formula  symmetry  case  functional  remark  result
orthorhombic Cd3 S1 Te2  Imm2, No. 44  (001)-plane biaxial strain: -3%  LDA  -  E_strain 8.324 meV atom⁻¹; mean biaxial stress (tension positive) -1.505 GPa
tetragonal Al6 Fe5 Mn1  P4/mmm, No. 123  under +2.25% shear between [110] and [001]  PBEsol+SOC  -  computed band gap 0.00 eV
monoclinic Ir1 Ni2 Pt1 Sc2  C2/c, No. 15  under +3.38% shear between [001] and [010]  PBEsol  -  computed band gap 0.00 eV
monoclinic Al2 Co3 Ni1  Cm, No. 8  (100)-plane biaxial strain: -1.6%  HSEsol  -  computed band gap 0.00 eV
orthorhombic Cd5 Cu1  Cmmm, No. 65  -  PET-OMAD-S (machine-learned potential)  -  lowest optical-branch frequency at the BZ center (negative for an imaginary mode) 62.34 1/cm
ScMnGa  P4/nmm  -  LDA  without LO-TO splitting  highest optical phonon frequency at Γ 270 1/cm
K2LiGaF6  Fm-3m  -  HSE06  -  computed band gap 8.83 eV
scheelite-type strontium molybdate(VI)  -  pressure: 8 GPa  HSE06  -  computed band gap 5.37 eV
trigonal Pt4 S7 Se3 Ta1  P3m1, No. 156  -  SCAN  -  density of states within about 0.4 eV of the Fermi energy 0.170 states/eV per atom
orthorhombic C4 Cu1 P3  Ima2, No. 46  -  HSE06+D3(BJ)  doubtful: it includes the strain energy of another functional's geometry  enthalpy of formation 1.05 eV/atom
tetragonal Ag1 In2 Pt3  P4/mmm, No. 123  -  PBEsol  -  C33 205.7 GPa; C44 61.46 GPa; Poisson's ratio νH in the Hill approximation 0.403; longitudinal wave speed cL in a polycrystal 3.806 km/s; transverse elastic wave velocity in the polycrystal 1.536 km/s; Debye temperature derived from elastic moduli 202.3 K
tetragonal Co1 Hf4 P1  P4/mcc, No. 124  -2.25% [001] uniaxial strain  r²SCAN  -  average transverse strain 0.538 %
orthorhombic Fe3 Mn1 Ni3 Pt1  Imm2, No. 44  (001)-plane biaxial strain: +0.5%  vdW-DF2  -  total magnetic moment per atom 1.63 μB/atom
trigonal ordered Ga0.75Al0.25Se0.75S0.25  P3m1, No. 156  -  PET-MAD-S 1.6+D3(BJ) (machine-learned potential)  -  C44 10.03 GPa; Poisson's ratio νH in the Hill approximation 0.252
orthorhombic C1 Si4 Sn1  Imm2, No. 44  (001)-plane biaxial strain: -3.6%  LDA  -  volume per atom 17.0 Å3/atom
TaTiCo10  Pmmm  -  r²SCAN  doubtful  volume per atom 11.6 Å3/atom